Simulation summary

DFT (PBE) gives IrCo3Si4 [R3] (-3% biaxial strain in the (0001) plane, other dimensions held) a mean distance to the nearest neighbour of 2.310 Å, a shortest distance from Si to its first shell of neighbours of 2.302 Å and a longest distance from Si to its first shell of neighbours of 2.872 Å.

DFT (PBEsol) gives GeSiAs2O [Cc] ((100) in-plane biaxial strain of -3.6%, no out-of-plane cell relaxation) a mean distance to the nearest neighbour of 1.985 Å, a shortest distance from As to its first shell of neighbours of 2.367 Å and a longest distance from As to its first shell of neighbours of 2.459 Å.

DFT (PBE) predicts that CuO [P42/mmc] ((001) in-plane biaxial strain of +1.5%, no out-of-plane cell relaxation) has a mean distance to the nearest neighbour of 1.977 Å, a shortest distance from Cu to its first shell of neighbours of 1.977 Å and a longest distance from Cu to its first shell of neighbours of 1.977 Å.

DFT (PBEsol) gives rocksalt LaAs (+1% strain along the [111] axis, no transverse cell relaxation) a mean distance to the nearest neighbour of 3.065 Å, a shortest distance from La to its first shell of neighbours of 3.065 Å and a longest distance from La to its first shell of neighbours of 3.065 Å.

DFT (PBE) predicts that YLuAl2O6 [R3] (on the lattice of LuBiAl2O6) has a mean distance to the nearest neighbour of 1.984 Å and a mean distance from the Y site to its 6 nearest neighbours of 2.360 Å.

DFT (PBEsol) gives Ti2V2Si3Ge [Pmm2] (+3% uniaxial strain along [001], other dimensions held) a mean distance to the nearest neighbour of 2.537 Å, a shortest distance from Ti to its first shell of neighbours of 2.581 Å and a longest distance from Ti to its first shell of neighbours of 2.968 Å.

DFT (PBEsol) gives PbGeSeS3 [P1] (on the lattice of SnGeSeS3) a mean distance to the nearest neighbour of 2.295 Å and a mean distance from the Pb site to its 4 nearest neighbours of 2.553 Å.

DFT (PBEsol) gives La3ReO8 [Cmcm] (+1.12% shear strain between [010] and [100]) a mean distance to the nearest neighbour of 2.074 Å, a shortest distance from Re to its first shell of neighbours of 1.840 Å and a longest distance from Re to its first shell of neighbours of 1.951 Å.

DFT (PBEsol) gives a sheet of Zr2VWSe8 (on the lattice of Zr2VWS8) a mean distance to the nearest neighbour of 2.537 Å, a height between the outermost atoms of 3.425 Å and a mean distance from the Se site to its 3 nearest neighbours of 2.576 Å.

DFT (PBE) gives Sr2TiRuO6 [I4/m] ((001) in-plane biaxial strain of +2.4%, no out-of-plane cell relaxation) a mean distance to the nearest neighbour of 2.146 Å, a shortest distance from Ti to its first shell of neighbours of 1.965 Å and a longest distance from Ti to its first shell of neighbours of 2.013 Å.

DFT (PBEsol) predicts that ScBi2FeO6 [R3] (+4.5% shear deformation between [11-20] and [0001]) (remark: not the ground state) has a mean distance to the nearest neighbour of 2.045 Å, a shortest distance from Bi to its first shell of neighbours of 2.249 Å and a longest distance from Bi to its first shell of neighbours of 2.559 Å.

DFT (PBEsol) predicts that InAlO3 [R32] ((10-10) in-plane biaxial strain of +2%, no out-of-plane cell relaxation) has a mean distance to the nearest neighbour of 1.991 Å, a shortest distance from In to its first shell of neighbours of 2.092 Å and a longest distance from In to its first shell of neighbours of 2.326 Å.

DFT (PBE) predicts that BaTiO3 [P4mm] (on the lattice of PbTiO3) has a mean distance to the nearest neighbour of 2.052 Å and a mean distance from the Ba site to its 8 nearest neighbours of 2.768 Å.

PBE+D3(BJ) predicts that SnSSe [Cm] ((100) in-plane biaxial strain of +2.4%, no out-of-plane cell relaxation) has a mean distance to the nearest neighbour of 2.641 Å, a shortest distance from Sn to its first shell of neighbours of 2.583 Å and a longest distance from Sn to its first shell of neighbours of 2.757 Å.

DFT (PBEsol) gives RbKAs2F12 [P-1] (keeping the CsKAs2F12 lattice) a mean distance to the nearest neighbour of 1.912 Å and a mean distance from the Rb site to its 12 nearest neighbours of 3.109 Å.

DFT (PBE) gives Sc2InAl3N6 [Amm2] ((001) in-plane biaxial strain of +2%, no out-of-plane cell relaxation) a mean distance to the nearest neighbour of 2.064 Å and a shortest distance from Al to its first shell of neighbours of 1.990 Å.